{"formula": "interstitial F in a-InGaZnO4 at a reduced density of 4.75 g/cm³", "case": "fluoride site at q = -1, F–In bond lengths 2.09 and 2.26 Å, Fermi level at the CBM, referenced to ½F2", "xc": "DD-PBE0", "remark": "a learned potential made the glass; not checked against measurements; one site in one model", "formation energy in charge state -1 [eV]": -4.31}
{"formula": "atomic Mo adsorbed on Si-terminated tetragonal MoSi2(112) precovered with 7.3 Si per nm²", "case": "1.24 nm² cell", "xc": "rev-vdW-DF2", "remark": "this method missed its lab check on clean surfaces; the search may have missed a lower arrangement of the layer", "formation energy against Mo(s) [eV]": -0.03, "change in adsorption energy relative to the clean surface (positive = weaker binding) [eV]": -0.73}
{"formula": "Co(CO) on Si-terminated CoSi2(111) with 2.7 Co atoms per nm² preadsorbed", "case": "surface cell area 1.12 nm²", "xc": "optB88-vdW//rev-vdW-DF2", "remark": "the same calculation in rev-vdW-DF2 missed its lab check on clean surfaces", "formation energy w.r.t. Co(s) + CH4(g) + H2O(g) + H2(g) [eV]": 0.75, "change in adsorption energy relative to the clean surface (positive = weaker binding) [eV]": 0.31}
{"formula": "substitutional N at the O site in a-InGaZnO with In:Ga:Zn = 2:1:1", "case": "O site, original bond lengths 1.97 Å (Zn) and 2.16, 2.18, 2.26 Å (In), Fermi energy at the CBM, relative to ½N2 and ½O2", "xc": "HSE06", "remark": "a learned potential made the glass; not checked against measurements, and a related check on crystals missed; one site in one model", "formation energy in charge state +1 [eV]": 5.95, "formation energy in charge state -1 [eV]": 4.05}